Relaxed structures from a DFT study of interstitial H near the interface of Si3N4 on the polar faces of GaN

They can include metastable forms and reference structures, such as a clean host or a free molecule. Learned potentials proposed many of the starting structures, and made any amorphous part.

A periodic cell (Ga75H22N146Si50, charge +1), relaxed in r2SCAN:
293
Lattice="11.4786 0 0 -0.4415 11.4701 0 -0.2932 -0.2245 23.9293" pbc="T T T"
H 7.231 10.304 0.021
N 10.159 1.236 0.44
N 0.034 6.632 0.543
N 9.185 4.408 0.687
N 6.994 1.971 0.799
N 3.84 2.72 0.837
N 0.762 3.572 0.836
N 6.133 4.986 0.762
N 2.169 8.86 0.828
N 10.539 9.639 0.78
N 4.305 11.095 0.78
N 1.686 0.439 0.858
N 3.06 5.779 0.867
N 8.305 7.358 0.925
N 5.268 8.081 0.889
N 7.415 10.407 1.008
Ga 8.739 2.505 1.243
Ga 0.398 1.689 1.347
Ga 10.135 7.841 1.336
Ga 9.229 10.978 1.301
Ga 6.53 0.279 1.442
Ga 3.381 0.908 1.442
Ga 5.692 3.178 1.401
Ga 10.951 4.881 1.415
Ga 4.756 6.265 1.407
Ga 1.784 7.031 1.355
Ga 0.841 10.184 1.375
Ga 2.583 4.088 1.458
Ga 7.846 5.564 1.455
Ga 3.922 9.341 1.48
Ga 7.001 8.618 1.553
N 0.349 1.755 3.329
N 8.796 2.511 3.267
N 10.967 4.841 3.339
N 1.693 7.09 3.347
N 10.106 7.85 3.305
N 9.217 10.945 3.288
N 6.535 0.202 3.399
N 3.483 0.956 3.396
N 5.656 3.267 3.366
N 2.57 4.006 3.405
N 7.876 5.555 3.379
N 4.817 6.321 3.382
N 3.917 9.367 3.403
N 0.816 10.128 3.364
N 7.005 8.617 3.461
Ga 1.685 0.474 3.935
Ga 7.013 2.002 3.949
Ga 10.52 9.65 3.946
Ga 10.087 1.243 3.979
Ga 3.905 2.742 4.017
Ga 0.801 3.52 3.988
Ga 9.211 4.273 3.975
Ga 6.104 5.035 4.013
Ga 3.028 5.809 3.972
Ga -0.052 6.609 4.01
Ga 8.352 7.338 4.009
Ga 5.233 8.085 4.049
Ga 2.134 8.858 3.991
Ga 7.455 10.432 3.998
Ga 4.348 11.161 4.043
N 1.696 0.499 5.927
N 7.007 1.991 5.927
N 0.806 3.521 5.95
N 9.216 4.28 5.932
N 3.023 5.809 5.945
N 10.527 9.658 5.923
N 10.089 1.226 5.952
N 3.905 2.749 5.974
N 6.117 5.037 5.959
N -0.065 6.595 5.967
N 8.346 7.35 5.958
N 5.23 8.097 5.988
N 2.14 8.879 5.954
N 7.456 10.418 5.957
N 4.344 11.161 5.993
Ga 0.829 10.197 6.442
Ga 6.561 0.214 6.589
Ga 3.458 0.974 6.599
Ga 0.368 1.747 6.601
Ga 8.759 2.499 6.578
Ga 5.676 3.248 6.584
Ga 2.576 4.026 6.59
Ga 10.977 4.797 6.586
Ga 7.884 5.556 6.558
Ga 4.787 6.3 6.595
Ga 1.719 7.085 6.584
Ga 10.097 7.885 6.592
Ga 7.005 8.629 6.572
Ga 3.905 9.373 6.602
Ga 9.212 10.918 6.603
H 0.441 9.109 8.195
N 8.754 2.502 8.535
N 5.658 3.23 8.539
N 10.992 4.79 8.542
N 7.879 5.565 8.498
N 4.788 6.283 8.545
N 1.723 7.092 8.538
N 7.006 8.628 8.52
N 3.92 9.353 8.546
N 0.789 10.015 8.544
N 6.537 0.201 8.555
N 3.424 0.936 8.561
N 0.377 1.706 8.582
N 2.572 4.005 8.552
N 10.123 7.929 8.562
N 9.19 10.923 8.573
Ga 9.202 4.303 9.13
Ga 8.333 7.347 9.121
Ga 5.256 8.068 9.145
Ga 10.065 1.238 9.204
Ga 6.989 1.982 9.188
Ga 3.894 2.742 9.213
Ga 0.829 3.513 9.241
Ga 6.126 5.01 9.158
Ga 3.018 5.781 9.199
Ga -0.051 6.593 9.153
Ga 7.415 10.403 9.196
Ga 4.324 11.137 9.181
Ga 1.702 0.493 9.287
Ga 2.245 8.803 9.287
Ga 10.408 9.702 9.398
N 8.346 7.371 11.035
N 10.053 1.236 11.141
N 9.197 4.338 11.052
N 6.138 4.975 11.109
N 3.005 5.788 11.143
N -0.056 6.628 11.066
N 5.246 8.041 11.079
N 4.274 11.086 11.113
N 1.695 0.389 11.219
N 6.99 1.959 11.154
N 3.888 2.736 11.164
N 0.825 3.511 11.235
N 2.159 8.819 11.206
N 7.421 10.394 11.165
N 10.533 9.739 11.36
Ga 6.468 0.161 11.725
Ga 8.766 2.566 11.703
Ga 10.96 4.856 11.662
Ga 7.866 5.616 11.723
Ga 4.797 6.243 11.71
Ga 7 8.581 11.711
Ga 0.343 1.696 11.848
Ga 5.658 3.206 11.777
Ga 1.68 7.027 11.836
Ga 10.087 7.872 11.755
Ga 3.951 9.282 11.784
Ga 3.471 0.944 11.862
Ga 2.604 4.036 11.929
Ga 9.1 11.013 11.919
Ga 0.929 10.085 12.033
H 3.611 1.063 13.429
H 0.255 1.472 13.382
N 6.103 0.018 13.558
N 8.952 2.943 13.552
N 10.797 5.191 13.589
N 8.083 5.768 13.635
N 5.014 6.097 13.602
N 9.999 7.809 13.642
N 6.987 8.275 13.596
N 1.405 7.116 13.747
N 2.954 4.27 13.797
N 4.064 8.681 13.753
N 9.032 -0.018 13.938
N 5.579 3.122 13.87
H -0.013 4.524 14.012
N 1.56 9.805 13.957
H 6.553 3.38 14.076
Si 9.153 4.566 14.088
Si 8.401 7.411 14.161
Si 5.5 7.602 14.203
H 4.265 9.611 14.153
Si -0.215 6.825 14.278
Si 4.557 4.644 14.362
H 0.458 2.644 14.462
Si 2.384 8.326 14.491
H 9.329 10.956 14.498
Si 5.635 1.34 14.616
Si 6.963 11.165 14.625
Si 8.85 1.711 14.72
N 0.556 3.394 15.149
N 7.279 1.366 15.299
Si 2.179 3.9 15.27
Si 0.894 10.591 15.255
N 1.526 0.797 15.508
N 10.67 10.639 15.678
N 3.374 2.733 15.846
N 9.208 4.317 15.753
N 4.668 0.459 15.909
N 10.11 1.829 15.91
N 5.697 7.64 15.911
N 8.47 7.85 15.862
N 6.591 10.164 15.928
N -0.385 6.78 16.021
N 4.712 4.827 16.089
Si 10.622 3.453 16.18
N 2.807 8.034 16.172
Si -0.095 0.796 16.291
Si 3.025 1.172 16.281
H 9.04 5.102 16.369
N 1.956 5.25 16.395
Si 7.041 8.579 16.45
Si 9.807 7.575 16.906
Si 4.378 7.92 16.907
N 1.288 10.014 16.892
Si 5.276 10.857 16.928
Si 4.542 3.337 16.987
H 6.441 2.069 17.083
Si 3.449 5.388 17.206
Si 0.506 5.744 17.16
Si -0.364 10.187 17.301
N 4.248 9.571 17.53
N 11.081 4.201 17.618
Si 2.511 9.161 17.608
N 5.7 2.359 17.727
H 6.814 6.037 17.843
N 2.595 1.345 17.928
N 10.303 8.907 17.944
N -0.139 0.306 18.007
N 9.4 6.423 18.093
N 4.065 6.692 18.105
N 6.857 0.113 18.176
N 3.496 3.995 18.198
N 7.088 8.76 18.158
H 2.054 0.602 18.343
N 0.609 6.741 18.592
H 8.741 2.132 18.665
Si 7.929 5.981 18.801
Si 2.674 2.724 18.938
Si 7.376 10.354 18.886
N 9.649 2.197 19.12
Si 10.066 3.878 19.058
Si 5.915 1.267 19.159
N 8.359 4.416 19.341
N 2.11 8.845 19.339
Si 10.366 0.676 19.422
Si 10.57 6.504 19.378
N 8.983 10.664 19.506
Si 10.114 9.289 19.65
Si 6.506 8.117 19.726
Si 4.281 6.269 19.83
Si 1.61 7.262 19.946
N 4.98 -0.074 19.955
N 1.302 3.021 19.968
N 3.819 2.292 20.119
N 10.933 4.97 20.08
N 5.433 4.894 20.169
N 2.57 5.853 20.276
N 7.502 6.853 20.253
N 9.903 7.763 20.322
N 4.897 7.917 20.276
N 6.644 9.747 20.323
N 6.405 2.464 20.376
Si 7.12 4.028 20.441
N 2.145 0.314 20.51
Si 1.131 4.648 20.615
N -0.025 9.883 20.603
Si 1.72 10.059 20.588
Si 3.778 0.734 20.797
Si 4.899 3.361 20.757
Si 4.784 9.729 20.808
N 10.991 0.931 21.137
Si 1.132 1.592 21.056
H -0.386 10.696 21.119
Si 8.698 7.368 21.475
H 0.169 8.23 21.524
N 0.709 7.365 21.566
N 3.14 9.872 21.681
Si 7.265 10.09 21.92
N 8.365 0.283 22.145
N 7.366 4.299 22.178
N 0.78 4.828 22.325
N 8.211 8.743 22.327
N 4.518 3.636 22.414
N 9.55 6.024 22.367
N 5.534 10.142 22.41
H 7.561 0.827 22.481
N 4.079 0.937 22.475
Si 9.803 1.259 22.493
N 1.675 2.296 22.541
N 10.122 3.033 22.52
H 5.497 6.123 22.563
Si -0.159 6.235 22.647
Si 8.971 4.395 22.837
Si 5.788 4.724 22.939
Si 3.43 2.406 23.043
Si 0.382 3.351 23.041
Si 4.054 10.826 22.957
H 1.932 8.634 23.735
H 10.174 9.397 23.687
H 7.955 7.29 23.843
H 5.016 7.91 23.798

A periodic cell (Ga75H22N146Si50, charge +1), relaxed in r2SCAN:
293
Lattice="11.4786 0 0 -0.4415 11.4701 0 -0.2932 -0.2245 23.9293" pbc="T T T"
H 7.214 10.338 0.013
N 10.159 1.23 0.44
N 0.03 6.622 0.548
N 9.181 4.394 0.677
N 1.684 0.432 0.836
N 6.989 1.965 0.799
N 3.836 2.71 0.836
N 0.763 3.556 0.83
N 6.125 4.977 0.754
N 2.167 8.856 0.812
N 10.533 9.629 0.787
N 4.3 11.091 0.782
N 3.06 5.767 0.855
N 8.302 7.351 0.933
N 5.253 8.076 0.876
N 7.409 10.412 1.001
Ga 8.736 2.492 1.24
Ga 1.794 7.027 1.333
Ga 10.134 7.83 1.34
Ga 9.223 10.977 1.293
Ga 6.519 0.277 1.447
Ga 3.371 0.9 1.448
Ga 0.4 1.674 1.351
Ga 5.686 3.17 1.398
Ga 10.946 4.857 1.395
Ga 7.838 5.545 1.433
Ga 4.753 6.258 1.399
Ga 0.844 10.181 1.361
Ga 2.581 4.079 1.455
Ga 6.984 8.623 1.522
Ga 3.912 9.339 1.482
N 0.353 1.73 3.335
N 8.793 2.497 3.267
N 10.964 4.806 3.318
N 1.713 7.091 3.327
N 10.099 7.835 3.341
N 0.819 10.122 3.346
N 9.209 10.942 3.283
N 6.528 0.195 3.402
N 3.469 0.944 3.403
N 5.647 3.253 3.363
N 2.567 3.999 3.402
N 7.863 5.524 3.356
N 4.817 6.315 3.374
N 6.98 8.622 3.433
N 3.901 9.365 3.405
Ga -0.009 6.553 3.934
Ga 8.284 7.312 3.931
Ga 10.533 9.682 3.916
Ga 1.683 0.448 3.984
Ga 10.088 1.237 3.989
Ga 7.008 1.994 3.954
Ga 3.897 2.729 4.022
Ga 0.806 3.493 3.991
Ga 9.207 4.256 3.969
Ga 6.09 5.017 4.01
Ga 3.033 5.799 3.97
Ga 5.214 8.083 4.045
Ga 2.12 8.862 4.013
Ga 7.449 10.429 3.996
Ga 4.34 11.157 4.052
N 7.007 1.986 5.928
N 9.215 4.271 5.925
N 3.022 5.804 5.939
N -0.033 6.538 5.912
N 8.288 7.32 5.904
N 10.524 9.634 5.924
N 1.681 0.444 5.964
N 10.094 1.21 5.959
N 3.898 2.74 5.975
N 0.81 3.5 5.95
N 6.109 5.027 5.954
N 5.222 8.096 5.983
N 2.123 8.876 5.967
N 7.458 10.412 5.954
N 4.342 11.158 5.997
Ga 10.082 7.801 6.083
Ga 6.558 0.211 6.599
Ga 3.445 0.964 6.621
Ga 0.38 1.725 6.629
Ga 8.761 2.485 6.585
Ga 5.669 3.238 6.59
Ga 2.578 4.022 6.598
Ga 10.978 4.761 6.591
Ga 7.872 5.527 6.56
Ga 4.784 6.299 6.596
Ga 1.73 7.088 6.591
Ga 6.987 8.638 6.573
Ga 3.892 9.374 6.612
Ga 0.812 10.146 6.638
Ga 9.208 10.908 6.627
H 10.27 8.447 7.862
N 8.761 2.514 8.536
N 5.672 3.248 8.54
N 10.995 4.812 8.538
N 7.889 5.587 8.493
N 4.794 6.299 8.542
N 1.725 7.103 8.529
N 6.998 8.644 8.513
N 6.556 0.202 8.56
N 3.454 0.977 8.575
N 0.391 1.739 8.602
N 2.58 4.029 8.556
N 3.89 9.367 8.55
N 0.808 10.16 8.614
N 9.229 10.916 8.591
N 10.129 7.976 8.754
Ga 9.208 4.316 9.136
Ga 8.298 7.369 9.139
Ga 5.23 8.093 9.145
Ga 10.084 1.253 9.208
Ga 6.995 1.989 9.193
Ga 3.904 2.762 9.22
Ga 0.84 3.524 9.25
Ga 6.131 5.026 9.161
Ga 3.024 5.806 9.203
Ga -0.012 6.594 9.164
Ga 2.138 8.874 9.242
Ga 7.449 10.412 9.208
Ga 4.324 11.15 9.182
Ga 1.723 0.466 9.294
Ga 10.579 9.817 9.463
N 8.351 7.388 11.044
N 10.064 1.253 11.145
N 9.203 4.354 11.054
N 6.148 4.995 11.107
N 3.009 5.813 11.145
N -0.054 6.644 11.071
N 5.252 8.057 11.077
N 4.282 11.102 11.114
N 6.997 1.971 11.156
N 3.901 2.769 11.171
N 0.831 3.538 11.241
N 2.147 8.845 11.193
N 7.439 10.405 11.17
N 1.724 0.439 11.271
N 10.562 9.781 11.418
Ga 6.478 0.167 11.723
Ga 8.775 2.579 11.706
Ga 10.964 4.874 11.67
Ga 7.874 5.632 11.729
Ga 4.802 6.26 11.711
Ga 7.001 8.598 11.719
Ga 5.672 3.227 11.783
Ga 1.684 7.059 11.834
Ga 10.097 7.907 11.758
Ga 3.939 9.292 11.763
Ga 3.497 0.978 11.871
Ga 0.355 1.721 11.861
Ga 2.609 4.061 11.931
Ga 9.113 11.034 11.937
Ga 0.958 10.124 12.065
H 3.753 1.122 13.448
H 0.211 1.518 13.395
N 6.109 0.002 13.553
N 8.948 2.954 13.556
N 10.799 5.2 13.596
N 8.084 5.777 13.64
N 5.017 6.103 13.603
N 10.001 7.817 13.645
N 6.989 8.282 13.6
N 1.407 7.13 13.749
N 4.066 8.682 13.749
N 2.955 4.277 13.801
N 9.032 -0.007 13.947
N 5.584 3.136 13.866
H -0.012 4.532 14.017
N 1.583 9.818 13.975
H 6.556 3.386 14.09
Si 9.153 4.574 14.093
H 4.269 9.618 14.137
Si 8.404 7.419 14.163
Si 5.5 7.609 14.203
Si -0.212 6.835 14.28
Si 4.561 4.649 14.361
H 0.452 2.654 14.46
Si 2.393 8.333 14.495
H 9.33 10.968 14.505
Si 5.603 1.331 14.587
Si 6.961 11.173 14.629
Si 8.837 1.721 14.724
N 0.555 3.398 15.155
N 7.26 1.373 15.289
Si 2.179 3.902 15.271
Si 0.899 10.596 15.266
N 1.522 0.803 15.509
N 10.672 10.639 15.683
N 3.374 2.733 15.847
N 9.207 4.324 15.757
N 4.659 0.452 15.906
N 10.101 1.833 15.915
N 5.697 7.644 15.912
N 8.472 7.855 15.865
N 6.592 10.168 15.931
N -0.382 6.784 16.025
N 4.714 4.828 16.09
Si 10.62 3.456 16.182
N 2.809 8.036 16.178
Si -0.1 0.8 16.289
Si 3.023 1.172 16.281
H 9.043 5.109 16.374
N 1.957 5.251 16.4
Si 7.041 8.582 16.45
Si 9.808 7.579 16.907
Si 4.38 7.921 16.91
N 1.291 10.022 16.903
Si 5.273 10.858 16.926
Si 4.543 3.335 16.984
H 6.431 2.057 17.072
Si 3.452 5.387 17.206
Si 0.506 5.745 17.162
Si -0.363 10.19 17.306
N 4.251 9.571 17.537
N 11.08 4.202 17.621
Si 2.514 9.162 17.611
N 5.699 2.353 17.724
H 6.813 6.037 17.841
N 2.595 1.344 17.928
N 10.306 8.908 17.948
N -0.142 0.309 18.009
N 9.4 6.426 18.094
N 4.068 6.69 18.107
N 6.858 0.111 18.178
N 3.5 3.994 18.2
N 7.088 8.758 18.16
H 2.051 0.602 18.341
N 0.609 6.739 18.597
H 8.742 2.131 18.66
Si 7.928 5.982 18.798
Si 2.673 2.723 18.936
Si 7.375 10.351 18.887
N 9.644 2.196 19.126
Si 10.064 3.877 19.058
Si 5.917 1.264 19.155
N 8.357 4.416 19.338
N 2.111 8.841 19.343
Si 10.363 0.675 19.421
Si 10.569 6.503 19.378
N 8.982 10.662 19.51
Si 6.504 8.115 19.724
Si 10.114 9.287 19.652
Si 4.28 6.267 19.83
Si 1.609 7.259 19.948
N 4.981 -0.078 19.957
N 1.3 3.019 19.965
N 3.814 2.289 20.12
N 10.93 4.968 20.084
N 5.431 4.891 20.171
N 2.569 5.85 20.278
N 7.5 6.85 20.253
N 9.902 7.761 20.326
N 4.897 7.914 20.28
N 6.644 9.743 20.324
N 6.402 2.462 20.373
Si 7.116 4.026 20.434
N 2.145 0.309 20.509
Si 1.129 4.645 20.613
N -0.025 9.878 20.609
Si 1.72 10.054 20.59
Si 3.778 0.73 20.796
Si 4.897 3.357 20.754
Si 4.783 9.725 20.808
N 10.992 0.927 21.136
Si 1.133 1.588 21.051
H -0.385 10.693 21.123
Si 8.694 7.363 21.473
H 0.168 8.227 21.529
N 0.707 7.361 21.571
N 3.139 9.866 21.685
Si 7.264 10.083 21.921
N 8.366 0.276 22.145
N 7.362 4.294 22.173
N 0.776 4.822 22.326
N 8.208 8.735 22.334
N 4.513 3.63 22.412
N 9.546 6.018 22.368
N 5.533 10.138 22.413
H 7.56 0.822 22.473
N 4.08 0.932 22.474
Si 9.804 1.252 22.488
N 1.676 2.291 22.536
N 10.121 3.026 22.516
H 5.493 6.119 22.561
Si -0.164 6.229 22.643
Si 8.968 4.386 22.827
Si 5.782 4.719 22.93
Si 3.427 2.398 23.041
Si 0.382 3.342 23.035
Si 4.052 10.821 22.958
H 1.938 8.637 23.719
H 10.16 9.376 23.695
H 7.969 7.286 23.849
H 4.988 7.906 23.785

A periodic cell (Ga75H22N146Si50, net moment 1 μB), relaxed in r2SCAN:
293
Lattice="11.4786 0 0 -0.4415 11.4701 0 -0.2932 -0.2245 23.9293" pbc="T T T"
H 7.177 10.282 0.006
N 10.156 1.229 0.416
N 0.035 6.616 0.522
N 9.185 4.398 0.68
N 1.686 0.43 0.837
N 6.992 1.959 0.791
N 3.841 2.712 0.825
N 0.764 3.565 0.823
N 6.133 4.971 0.76
N 3.067 5.76 0.84
N 2.172 8.845 0.802
N 10.532 9.626 0.75
N 4.308 11.087 0.762
N 8.293 7.343 0.905
N 5.271 8.063 0.872
N 7.401 10.392 0.985
Ga 8.735 2.495 1.245
Ga 0.393 1.68 1.327
Ga 1.788 7.009 1.328
Ga 10.128 7.82 1.302
Ga 0.84 10.171 1.345
Ga 9.215 10.97 1.265
Ga 6.529 0.269 1.446
Ga 3.384 0.898 1.423
Ga 5.692 3.165 1.405
Ga 10.951 4.866 1.414
Ga 4.754 6.251 1.406
Ga 2.585 4.077 1.457
Ga 7.845 5.551 1.456
Ga 3.93 9.33 1.452
Ga 6.999 8.605 1.551
N 9.201 10.948 3.241
N 0.338 1.752 3.295
N 8.792 2.502 3.264
N 10.966 4.825 3.335
N 1.689 7.059 3.307
N 10.099 7.817 3.259
N 0.813 10.112 3.331
N 6.533 0.193 3.398
N 3.496 0.948 3.365
N 5.654 3.257 3.366
N 2.57 3.992 3.401
N 7.873 5.543 3.376
N 4.813 6.311 3.377
N 3.931 9.361 3.367
N 7.007 8.607 3.455
Ga 1.689 0.481 3.884
Ga 2.151 8.826 3.926
Ga 10.487 9.628 3.868
Ga 10.089 1.23 3.972
Ga 7.012 1.992 3.958
Ga 3.903 2.726 4.024
Ga 0.8 3.504 3.994
Ga 9.21 4.262 3.979
Ga 6.101 5.025 4.017
Ga 3.023 5.796 3.978
Ga -0.053 6.598 3.998
Ga 8.354 7.327 4.009
Ga 5.232 8.079 4.049
Ga 7.456 10.424 3.998
Ga 4.342 11.15 4.041
N 1.702 0.513 5.843
N 10.457 9.623 5.807
N 10.098 1.214 5.945
N 7.009 1.983 5.93
N 9.217 4.269 5.932
N 3.019 5.798 5.946
N 2.174 8.83 5.859
N 3.904 2.735 5.979
N 0.806 3.506 5.954
N 6.114 5.029 5.96
N -0.064 6.587 5.952
N 8.346 7.337 5.954
N 5.229 8.095 5.986
N 7.452 10.415 5.955
N 4.335 11.154 5.992
Ga 0.798 10.145 6.237
Ga 6.554 0.203 6.594
Ga 3.431 0.954 6.614
Ga 0.388 1.715 6.615
Ga 8.769 2.484 6.582
Ga 5.674 3.24 6.589
Ga 2.577 4.017 6.596
Ga 10.982 4.791 6.586
Ga 7.886 5.549 6.56
Ga 4.783 6.299 6.595
Ga 1.714 7.094 6.583
Ga 10.108 7.888 6.59
Ga 7.007 8.621 6.57
Ga 3.883 9.365 6.603
Ga 9.226 10.899 6.598
H 0.784 10.183 8.047
N 8.769 2.489 8.538
N 5.672 3.236 8.543
N 10.997 4.801 8.543
N 7.885 5.563 8.498
N 4.79 6.29 8.546
N 1.724 7.104 8.537
N 7 8.625 8.518
N 6.539 0.191 8.561
N 3.429 0.963 8.587
N 0.404 1.718 8.607
N 2.58 4.016 8.56
N 10.115 7.925 8.553
N 3.881 9.353 8.553
N 9.226 10.898 8.571
Ga 9.21 4.298 9.126
Ga -0.05 6.615 9.144
Ga 8.339 7.351 9.12
Ga 5.24 8.084 9.143
N 0.824 10.155 9.103
Ga 10.095 1.218 9.204
Ga 6.998 1.976 9.186
Ga 3.906 2.752 9.217
Ga 0.832 3.519 9.242
Ga 6.133 5.019 9.154
Ga 3.016 5.797 9.197
Ga 7.442 10.398 9.185
Ga 4.309 11.138 9.183
Ga 2.187 8.812 9.337
Ga 1.728 0.521 9.428
Ga 10.476 9.666 9.414
N 8.356 7.375 11.038
N 10.07 1.235 11.147
N 9.204 4.338 11.051
N 6.149 4.989 11.104
N 3.012 5.795 11.145
N -0.048 6.643 11.069
N 5.254 8.051 11.083
N 4.273 11.095 11.128
N 6.998 1.959 11.154
N 3.909 2.758 11.181
N 0.829 3.529 11.246
N 7.436 10.392 11.156
N 2.184 8.806 11.275
N 1.738 0.474 11.405
N 10.525 9.743 11.42
Ga 6.485 0.151 11.711
Ga 8.778 2.562 11.698
Ga 10.963 4.872 11.655
Ga 7.877 5.621 11.717
Ga 4.803 6.253 11.706
Ga 7.01 8.584 11.71
Ga 5.684 3.227 11.78
Ga 10.093 7.885 11.772
Ga 3.961 9.285 11.807
Ga 3.529 0.983 11.907
Ga 0.332 1.737 11.913
Ga 2.608 4.049 11.926
Ga 1.688 7.028 11.858
Ga 9.112 11.008 11.924
Ga 0.938 10.099 12.05
H 0.11 1.567 13.438
N 6.108 -0.044 13.538
H 3.921 1.175 13.502
N 8.938 2.942 13.552
N 10.797 5.183 13.591
N 8.082 5.763 13.634
N 5.011 6.096 13.602
N 6.992 8.267 13.6
N 10.003 7.793 13.659
N 2.953 4.259 13.801
N 1.409 7.1 13.772
N 4.074 8.672 13.778
N 9.022 -0.015 13.948
N 5.589 3.14 13.855
H -0.014 4.513 14.004
N 1.579 9.795 13.984
H 6.558 3.379 14.096
Si 9.149 4.56 14.085
Si 8.403 7.401 14.163
Si 5.505 7.596 14.206
H 4.277 9.601 14.179
Si -0.212 6.812 14.287
Si 4.563 4.637 14.352
Si 5.548 1.298 14.534
H 0.443 2.651 14.462
Si 2.39 8.317 14.503
H 9.321 10.96 14.497
Si 6.952 11.164 14.625
Si 8.816 1.709 14.717
N 0.553 3.387 15.166
N 7.229 1.361 15.263
Si 2.178 3.89 15.272
Si 0.898 10.583 15.266
N 1.518 0.793 15.499
N 10.671 10.628 15.683
N 3.372 2.717 15.844
N 9.202 4.316 15.753
N 4.645 0.424 15.9
N 10.087 1.824 15.912
N 5.7 7.627 15.917
N 8.471 7.841 15.867
N 6.588 10.156 15.929
N -0.383 6.768 16.031
N 4.714 4.814 16.083
Si 10.611 3.446 16.18
N 2.807 8.024 16.189
Si -0.108 0.792 16.278
Si 3.019 1.156 16.279
H 9.041 5.105 16.364
N 1.959 5.238 16.404
Si 7.042 8.572 16.447
Si 9.809 7.57 16.907
Si 4.382 7.91 16.913
N 1.293 10.021 16.909
Si 5.27 10.848 16.919
H 6.416 2.028 17.044
Si 4.544 3.321 16.974
Si 3.457 5.376 17.203
Si 0.506 5.732 17.163
Si -0.362 10.187 17.306
N 4.254 9.559 17.54
N 11.073 4.193 17.62
Si 2.515 9.154 17.61
N 5.7 2.335 17.709
H 6.814 6.032 17.84
N 2.59 1.336 17.925
N 10.309 8.902 17.946
N -0.145 0.307 18.003
N 9.4 6.421 18.096
N 4.075 6.677 18.106
N 6.862 0.104 18.169
N 3.506 3.982 18.194
N 7.093 8.751 18.157
H 2.042 0.597 18.34
H 8.742 2.126 18.648
N 0.611 6.73 18.595
Si 7.929 5.977 18.799
Si 2.674 2.716 18.93
Si 7.378 10.345 18.879
Si 5.923 1.259 19.144
N 9.639 2.191 19.123
Si 10.062 3.871 19.056
N 8.357 4.411 19.338
N 2.112 8.834 19.341
Si 10.362 0.673 19.417
Si 10.571 6.497 19.378
N 8.984 10.657 19.505
Si 10.115 9.283 19.65
Si 6.507 8.111 19.722
Si 4.284 6.261 19.828
N 4.981 -0.077 19.945
Si 1.612 7.252 19.945
N 1.298 3.014 19.955
N 3.81 2.29 20.12
N 10.93 4.962 20.079
N 5.435 4.888 20.164
N 2.573 5.844 20.272
N 7.502 6.847 20.252
N 9.905 7.757 20.322
N 4.899 7.91 20.275
N 6.644 9.742 20.315
N 6.401 2.459 20.362
Si 7.118 4.021 20.436
N 2.145 0.306 20.503
Si 1.13 4.639 20.606
N -0.024 9.876 20.604
Si 1.722 10.051 20.584
Si 4.898 3.355 20.748
Si 3.779 0.729 20.788
Si 4.786 9.725 20.798
Si 1.133 1.586 21.047
N 10.992 0.926 21.129
H -0.383 10.693 21.115
Si 8.697 7.362 21.47
H 0.172 8.221 21.521
N 0.711 7.356 21.561
N 3.144 9.867 21.674
Si 7.267 10.088 21.911
N 8.363 0.281 22.131
N 7.366 4.285 22.173
N 0.782 4.819 22.313
N 8.212 8.74 22.316
N 4.52 3.63 22.405
N 9.547 6.015 22.357
N 5.536 10.14 22.398
H 7.562 0.818 22.485
N 4.081 0.933 22.464
Si 9.802 1.256 22.484
N 1.677 2.291 22.529
N 10.123 3.03 22.508
H 5.507 6.111 22.559
Si -0.161 6.223 22.636
Si 8.971 4.386 22.832
Si 5.79 4.711 22.939
Si 4.059 10.823 22.947
Si 3.431 2.401 23.034
Si 0.384 3.346 23.032
H 1.938 8.616 23.709
H 10.165 9.383 23.658
H 7.926 7.267 23.825
H 5.027 7.879 23.782
